Simulation summary

crystal  symmetry  theory  remark  energy of formation [eV/atom]  lab value
NaAgGeS3  P2_1  DFT (r2SCAN)  -  -0.64  -
WZ GaAs  -  WC  -  -0.32  GaAs (F-43m): formation enthalpy = -71 kJ/mol, or -0.368 eV/atom (298 K)
Zr3TiO8  Pmm2  DFT (LDA)  -  -3.69  -
BaAl2HfO6  P2_1/m  DFT-PBE  doubtful: it includes the strain energy of another functional's geometry  -2.80  -
Al2B3N3P2  Cm  PET-OMat-S (machine-learned potential)  -  -0.59  -
RbNaO  P4/nmm  PBEsol+D3(BJ)  doubtful: it includes the strain energy of another functional's geometry  -0.93  -
ordered In0.25Ga0.75Sb  R3m  DFT (r2SCAN)  -  -0.22  -
Ni2PAsSe6  Cm  DFT-PBE  doubtful: it includes the strain energy of another functional's geometry  -0.12  -
AuTlTe2  I-4m2  PBE+SOC  doubtful: it includes the strain energy of another functional's geometry  0.00  -
MnPtS2  C2/m  DFT-PBE  -  -0.36  -
ordered Sr0.5Ca0.5  R-3m  DFT-PBEsol  -  0.02  -
AgCuTcCl6  R3  DFT (LDA)  -  -0.72  -
ordered AlSb0.5P0.5  P-6m2  PBE+D3(BJ)  doubtful  0.36  -
Mg2Ag3Zn  R-3m  DFT (LDA)  doubtful: it includes the strain energy of another functional's geometry  -0.14  -
Sc2O2Te  I4/mmm  DFT-PBE  -  -2.73  -
LiNi2Tl  P6_3/mmc  DFT-PBE  doubtful: it includes the strain energy of another functional's geometry  0.15  -
Zn2PCl  P3m1  r2SCAN+D3(BJ)  -  -0.55  -
HfNiAl  P-62m  WC  doubtful: it includes the strain energy of another functional's geometry  -0.66  -
TiPtSe4  P2/m  DFT (LDA)  doubtful: it includes the strain energy of another functional's geometry  -0.68  -
K2CdH2Br2  P4/mmm  r2SCAN+D3(BJ)  -  -0.99  -
CoCr2O4  F-43m  DFT-PBE  -  -1.66  CoCr2O4 (spinel, Fd-3m): formation enthalpy = -1432.2 kJ/mol (298 K)
Sc2GaAl3N6  P-1  DFT-PBEsol  doubtful: it includes the strain energy of another functional's geometry  -1.33  -
PtAg3  Cmmm  DFT (r2SCAN)  doubtful: it includes the strain energy of another functional's geometry  0.01  -
Al2B4N3Sb3  P3m1  PBE+rVV10L  doubtful: it includes the strain energy of another functional's geometry  0.44  -
TaMoS4  P-6m2  PBE+D3(BJ)  -  -1.09  -
ReSnSe4  P-6m2  PBE+D3(BJ)  -  -0.06  -
Au2Cu2In  P3m1  DFT-PBE  doubtful: it includes the strain energy of another functional's geometry  0.11  -
Al3N2P  Amm2  PBE+D3(BJ)  -  -0.23  -
HgSnSeTe  P4/mmm  DFT-PBEsol  -  -0.23  -
YCo3AlSi  P6/mmm  MACE-MPA-0 (machine-learned potential)  -  -0.56  -
MnFe2Ni3  P4/mmm  DFT (LDA)  -  -0.01  -
Zr2InB  P6_3/mmc  DFT-PBEsol  -  -0.46  -